Simulation summary

We ran r2SCAN meta-GGA on BaGa₂Si₂Sr (P6₃/mmc) and found that its resistivity times mean free path along worst axis is 48.3 ×10⁻¹⁶ Ω m².

When Pd₂Pt₂Zn (Immm) is calculated with r2SCAN meta-GGA, the resistivity times mean free path along worst axis is 25.4 ×10⁻¹⁶ Ω m².

We ran r2SCAN meta-GGA on In₂MoNi₉ (P4/mmm) and found that its resistivity times mean free path along worst axis is 63.6 ×10⁻¹⁶ Ω m².

When Na₂Tl (C222₁) is calculated with r2SCAN meta-GGA, the resistivity times mean free path along worst axis is 195 ×10⁻¹⁶ Ω m².

We ran r2SCAN meta-GGA on CrMnSc (Amm2) and found that its resistivity times mean free path along worst axis is 51.9 ×10⁻¹⁶ Ω m².

We ran r2SCAN meta-GGA on Ga₃Pt₂RhSc₃ (P-62m) and found that its resistivity times mean free path along worst axis is 18.8 ×10⁻¹⁶ Ω m².

When CuNiSi (P2₁/m) is calculated with r2SCAN meta-GGA, the resistivity times mean free path along worst axis is 11.8 ×10⁻¹⁶ Ω m².

When IrNi₅Zr₂ (Pbam) is calculated with r2SCAN meta-GGA, the resistivity times mean free path along worst axis is 23.1 ×10⁻¹⁶ Ω m².